First-principles data

Q: What does hybrid DFT (HSE06) give for Cs2MgZnAg2S4 (space group C222, No. 21)?
A: The median optical excitation energy is 7.213 eV and the ΔE_mix vs. Cmme CsMgAgS2 and Cmme CsZnAgS2 is -1.722 meV atom⁻¹.

Task: estimate the GW (G0W0 from HSE06) result for Sr3Ta2O8 (space group R-3m).
Answer: median optical excitation energy 11.09 eV

Task: estimate the DD-PBE0 result for SrYLuF8 (space group C2, No. 5).
Answer: median optical excitation energy 18.03 eV

Task: estimate the hybrid DFT (HSE06) result for pyrochlore Sc2Si2O7.
Answer: median optical excitation energy 11.77 eV

Task: estimate the r2SCAN+D3(BJ) result for Al4TeSeS2 (space group Cm, No. 8).
Answer: median optical excitation energy 5.631 eV

Q: What does DFT (PBEsol) give for Na5CuAs2 (space group C2/m)?
A: The median optical excitation energy is 2.979 eV.

Q: What does DD-RSH-CAM give for Li2ZnSiS4 (space group C2, No. 5)?
A: The median optical excitation energy is 8.643 eV.

Task: estimate the TASK result for Cd8SeTe7 (space group Pmm2, No. 25).
Answer: median optical excitation energy 5.602 eV

Task: estimate the TM result for FeOsIn6 (space group Pmn2_1, No. 31).
Answer: median optical excitation energy 2.310 eV

Q: What does rSCAN give for SrCa3Zr4O12 (space group Pm)?
A: The median optical excitation energy is 8.759 eV.

Q: What does HSE06+D3(BJ) give for In2AlGaO6 (space group Cm)?
A: The median optical excitation energy is 11.14 eV.

Task: estimate the HSE06+D3(BJ) result for SbAsSSe2 (space group Cm).
Answer: median optical excitation energy 2.940 eV

Task: estimate the DFT (r2SCAN) result for zinc-blende ScN.
Answer: median optical excitation energy 6.101 eV

Q: What does DFT (PBEsol) give for K incorporated on the Ag sublattice in AgBS2 (space group R3c, No. 161) (1 out of 6)?
A: The median optical excitation energy is 5.540 eV.

Q: What does mBJ give for CsSr2SbO5 (space group Immm, No. 71)?
A: The median optical excitation energy is 10.60 eV.

Q: What does DFT (r2SCAN) give for Mg4ZnSTe4 (space group P1, No. 1)?
A: The median optical excitation energy is 5.615 eV.

Q: What does hybrid DFT (HSE06) give for LiAlSnSe4 (space group Imma, No. 74)?
A: The median optical excitation energy is 5.788 eV.

Task: estimate the CAM-B3LYP result for Ag2CdSiS4 (space group Pmn21).
Answer: median optical excitation energy 10.20 eV

Q: What does TASK give for ZrTi3O8 (space group Pm, No. 6)?
A: The median optical excitation energy is 7.333 eV.

Task: estimate the MS0 result for SnSiS2Te2 (space group P2_1, No. 4).
Answer: median optical excitation energy 4.951 eV

Task: estimate the LC-ωPBE result for NaTePO5 (space group P-1, No. 2).
Answer: median optical excitation energy 16.63 eV

Task: estimate the hybrid DFT (HSE06) result for Ge4SeTe2S (space group Cm) (remark: doubtful).
Answer: median optical excitation energy 1.990 eV

Q: What does r2SCAN+rVV10 give for Cd2Zn4S3Se3 (space group Cm, No. 8)?
A: The median optical excitation energy is 6.092 eV.

Task: estimate the hybrid DFT (HSE06) result for Cu3AgTiTe4 (space group I222).
Answer: median optical excitation energy 3.854 eV and ΔE_mix vs. I-42m Cu4TiTe4 and I-42m Ag4TiTe4 8.675 meV atom⁻¹

Task: estimate the SCAN result for MgPtO3 (space group R3c, No. 161).
Answer: median optical excitation energy 4.498 eV

Q: What does SG4 give for SrSnO3 (space group Imma, No. 74)?
A: The median optical excitation energy is 8.293 eV.

Task: estimate the WC result for RhBiS (space group P213).
Answer: median optical excitation energy 1.952 eV

Q: What does hybrid DFT (HSE06) give for BaSrPbS4 (space group P2_1/m, No. 11)?
A: The median optical excitation energy is 6.553 eV.

Q: What does DFT (r2SCAN) give for LaAgS2O8 (space group P-3m1)?
A: The median optical excitation energy is 11.58 eV.

Task: estimate the hybrid DFT (HSE06) result for tetragonal YNbO4 (space group I4_1/a, No. 88).
Answer: median optical excitation energy 9.862 eV

Q: What does DFT (r2SCAN) give for YScO4 (space group Cm, No. 8)?
A: The median optical excitation energy is 8.899 eV.

Task: estimate the RS-DDH result for YScGa6Al4N12 (space group C2, No. 5).
Answer: median optical excitation energy 8.525 eV